Computed values

At the scalar-relativistic CCSD(T) level, an isolated pair of neutral Al and Sn atoms (lowest electronic state found, head-on collision, by centre-of-mass energy) (remark: not checked against measurements) shows a distance of closest approach (at 1000 eV) of 0.536 Å. At the scalar-relativistic Hartree-Fock level, a neutral Nb atom interacting with a neutral Ru atom in vacuum (head-on approach along the lowest potential curve found, at the stated c.m. energy) (remark: not checked against measurements) shows a distance of closest approach (at 3000 eV) of 0.4786 Å. According to scalar-relativistic MP2, a neutral Zr atom interacting with a neutral Re atom in vacuum (head-on approach along the lowest potential curve found, at the stated c.m. energy) (remark: not checked against measurements; lacks spin-orbit coupling, which matters here; far from CCSD(T), as second order isn't enough) has a distance of closest approach (at 1 eV) of 1.625 Å, a distance of closest approach (at 3 eV) of 1.592 Å, a distance of closest approach (at 10 eV) of 1.504 Å and a distance of closest approach (at 30 eV) of 1.363 Å. At the scalar-relativistic ωB97M-V level, a neutral V atom interacting with a neutral Pd atom in vacuum (head-on approach along the lowest potential curve found, at the stated c.m. energy) (remark: not checked against measurements) shows a distance of closest approach (at 1000 eV) of 0.598 Å and a distance of closest approach (at 3000 eV) of 0.4142 Å. At the scalar-relativistic PBE0 level, a neutral As atom interacting with a neutral Br atom in vacuum (head-on approach along the lowest potential curve found, at the stated c.m. energy) (remark: not checked against measurements) shows a distance of closest approach (at 1000 eV) of 0.609 Å and a distance of closest approach (at 3000 eV) of 0.423 Å. According to scalar-relativistic ωB97M-V, an isolated pair of neutral Xe and Ba atoms (lowest electronic state found, head-on collision, by centre-of-mass energy) (remark: not checked against measurements) has a distance of closest approach (at 1 eV) of 2.902 Å, a distance of closest approach (at 3 eV) of 2.535 Å, a distance of closest approach (at 10 eV) of 2.142 Å, a distance of closest approach (at 30 eV) of 1.785 Å, a distance of closest approach (at 100 eV) of 1.387 Å and a distance of closest approach (at 300 eV) of 1.048 Å. According to scalar-relativistic ωB97M-V, a neutral Ba atom interacting with a neutral Pt atom in vacuum (head-on approach along the lowest potential curve found, at the stated c.m. energy) (remark: not checked against measurements) has a distance of closest approach (at 300 eV) of 1.026 Å, a distance of closest approach (at 1000 eV) of 0.775 Å and a distance of closest approach (at 3000 eV) of 0.571 Å. At the scalar-relativistic CCSD(T) level, an isolated pair of neutral Mg and Tl atoms (lowest electronic state found, head-on collision, by centre-of-mass energy) (remark: not checked against measurements) shows a distance of closest approach (at 1000 eV) of 0.564 Å. According to scalar-relativistic ωB97M-V, a neutral V atom interacting with a neutral Hf atom in vacuum (head-on approach along the lowest potential curve found, at the stated c.m. energy) (remark: not checked against measurements) has a distance of closest approach (at 300 eV) of 0.833 Å, a distance of closest approach (at 1000 eV) of 0.619 Å and a distance of closest approach (at 3000 eV) of 0.4452 Å. At the scalar-relativistic MP2 level, a neutral He atom interacting with a neutral Cs atom in vacuum (head-on approach along the lowest potential curve found, at the stated c.m. energy) (remark: not checked against measurements) shows a distance of closest approach (at 1 eV) of 2.109 Å, a distance of closest approach (at 3 eV) of 1.769 Å, a distance of closest approach (at 10 eV) of 1.387 Å, a distance of closest approach (at 30 eV) of 1.033 Å, a distance of closest approach (at 100 eV) of 0.721 Å and a distance of closest approach (at 300 eV) of 0.4888 Å. At the scalar-relativistic MP2 level, a neutral Mo atom interacting with a neutral Lu atom in vacuum (head-on approach along the lowest potential curve found, at the stated c.m. energy) (remark: not checked against measurements) shows a distance of closest approach (at 100 eV) of 1.139 Å, a distance of closest approach (at 300 eV) of 0.925 Å, a distance of closest approach (at 1000 eV) of 0.698 Å and a distance of closest approach (at 3000 eV) of 0.517 Å. At the scalar-relativistic LDA level, an isolated pair of neutral Cd and Hg atoms (lowest electronic state found, head-on collision, by centre-of-mass energy) (remark: not checked against measurements) shows a distance of closest approach (at 1000 eV) of 0.758 Å and a distance of closest approach (at 3000 eV) of 0.558 Å. According to scalar-relativistic ωB97M-V, a neutral Mo atom interacting with a neutral Pb atom in vacuum (head-on approach along the lowest potential curve found, at the stated c.m. energy) (remark: not checked against measurements; lacks spin-orbit coupling, which matters here) has a distance of closest approach (at 1 eV) of 2.165 Å, a distance of closest approach (at 3 eV) of 2.031 Å, a distance of closest approach (at 10 eV) of 1.813 Å, a distance of closest approach (at 30 eV) of 1.568 Å and a distance of closest approach (at 100 eV) of 1.260 Å. At the scalar-relativistic CCSD(T) level, a neutral F atom interacting with a neutral Fe atom in vacuum (head-on approach along the lowest potential curve found, at the stated c.m. energy) (remark: not checked against measurements) shows a distance of closest approach (at 1000 eV) of 0.3918 Å and a distance of closest approach (at 3000 eV) of 0.2454 Å. At the scalar-relativistic CCSD(T) level, an isolated pair of neutral Cl and Ar atoms (lowest electronic state found, head-on collision, by centre-of-mass energy) (remark: not checked against measurements; less sure, as one determinant describes the pair poorly) shows a distance of closest approach (at 3000 eV) of 0.2866 Å. According to scalar-relativistic CCSD(T), a neutral Na atom interacting with a neutral Cs atom in vacuum (head-on approach along the lowest potential curve found, at the stated c.m. energy) (remark: not checked against measurements) has a distance of closest approach (at 1 eV) of 2.434 Å, a distance of closest approach (at 3 eV) of 2.102 Å, a distance of closest approach (at 10 eV) of 1.725 Å, a distance of closest approach (at 30 eV) of 1.378 Å, a distance of closest approach (at 100 eV) of 1.023 Å and a distance of closest approach (at 300 eV) of 0.773 Å.